With DD-PBE0 on HSE06 geometries, we obtain for the Tc$_\text{Si}$ defect in 4H-SiC (4H polytype, charge 0, spin 1/2, on the quasi-cubic site of Si, about C1 symmetry, nucleus: C with 3 Si at 1.87 to 1.88 Å and 1 Tc at 2.04 Å, 2.04 Å from the atom with the most spin) an isotropic ¹³C hyperfine coupling a of -13.1 MHz, an axial ¹³C hyperfine coupling b (A∥ = a + 2b) of 1.79 MHz and a net spin on the atom (in its Voronoi cell) of 0.014 electrons.